ωB97M-V//ωB97X-D3(BJ) gives gaseous mmp⁻ (anion of: 1-methoxy-2-methyl-2-propoxyl radical) a spin multiplicity of the lowest electronic state of 1.

ωB97M-V//PBE0-D3(BJ) predicts that gaseous Sn(dmamp)2 (dmamp: 1-dimethylamino-2-methyl-2-propoxo) has a ground-state spin multiplicity, M = 2S + 1 of 1.

ωB97M-V//ωB97X-D3(BJ) predicts that gaseous CoCl2(NMe3)⁻ (anion of: dichloro(trimethylamine)cobalt) has a spin multiplicity of the lowest electronic state of 3.

ωB97M-V//ωB97X-D3(BJ) predicts that gaseous GaMe(hfac)⁻ (anion of: (hexafluoroacetylacetonato)(methyl)gallium) (remark: a ground state's spin is unsure) has a spin multiplicity of the lowest electronic state of 3.

ωB97M-V//ωB97X-D3(BJ) predicts that gaseous CoCl2(NHMe2)⁺ (cation of: dichloro(dimethylamine)cobalt) has a spin multiplicity of the lowest electronic state of 5.

ωB97M-V//PBE0-D3(BJ) gives gaseous ReCp(CO)2(PH3) a ground-state spin multiplicity, M = 2S + 1 of 1.

ωB97M-V//ωB97X-D3(BJ) gives gaseous SeO2F⁺ (rearranged, cation of: fluorodioxoselenium) a spin multiplicity of the lowest electronic state of 1.

ωB97M-V//ωB97X-D3(BJ) predicts that gaseous Ru(CO)3(py)⁺ (cation of: tricarbonyl(pyridine)ruthenium) has a spin multiplicity of the lowest electronic state of 2.

ωB97M-V//ωB97X-D3(BJ) gives gaseous TiHCl2⁺ (cation of: dichlorohydridotitanium) (remark: a ground state's spin is unsure) a spin multiplicity of the lowest electronic state of 1.

ωB97M-V//ωB97X-D3(BJ) gives gaseous MoCl2(NH2)⁻ (anion of: amidodichloromolybdenum) a spin multiplicity of the lowest electronic state of 5.

ωB97M-V//ωB97X-D3(BJ) gives gaseous Rh(OH)⁺ (cation of: hydroxorhodium) (remark: a ground state's spin is unsure) a spin multiplicity of the lowest electronic state of 4.

ωB97M-V//ωB97X-D3(BJ) gives gaseous RhCp(CO)(SMe2)⁺ (cation of: carbonyl(cyclopentadienyl)(dimethyl sulfide)rhodium) a spin multiplicity of the lowest electronic state of 2.

ωB97M-V//ωB97X-D3(BJ) gives gaseous MoCpI(CO)2 a spin multiplicity M of the ground electronic state of 1.

ωB97M-V//ωB97X-D3(BJ) gives gaseous FeCp(SiH3)(CO)2⁻ (anion of: dicarbonyl(cyclopentadienyl)(silyl)iron) a spin multiplicity of the lowest electronic state of 2.

ωB97M-V//PBE0-D3(BJ) gives gaseous Te(OH) a ground-state spin multiplicity, M = 2S + 1 of 2.

ωB97M-V//ωB97X-D3(BJ) gives gaseous GaMe(NEt2)⁺ (cation of: (diethylamido)(methyl)gallium) a spin multiplicity of the lowest electronic state of 1.